{"compound": "Mg4SeTe3", "space_group": "P-4m2", "method": "r2SCAN+rVV10", "net magnetization [Bohr magnetons per atom]": 0.00}
{"compound": "B2Co2Y", "space_group": "I4/mmm", "method": "r2SCAN", "net magnetization [Bohr magnetons per atom]": 0.00}
{"compound": "YRu2Ge2", "space_group": "I4/mmm", "method": "r2SCAN+rVV10", "net magnetization [Bohr magnetons per atom]": 0.00}
{"compound": "C5Hg4Nb2Ta8", "space_group": "P-3m1", "method": "r2SCAN", "net magnetization [Bohr magnetons per atom]": 0.00}
{"compound": "Cu2O4SiTl2", "space_group": "C2/c", "method": "r2SCAN+rVV10", "net magnetization [Bohr magnetons per atom]": 0.00}
{"compound": "BaPtGe3", "space_group": "I4mm", "method": "PBE", "net magnetization [Bohr magnetons per atom]": 0.00}
{"compound": "Li2RhIr", "space_group": "P-3m1", "method": "r2SCAN", "remark": "the magnetic order is undecided", "net magnetization [Bohr magnetons per atom]": 0.07}
{"compound": "AcPd2Ga2", "space_group": "I4/mmm", "method": "r2SCAN", "net magnetization [Bohr magnetons per atom]": 0.00}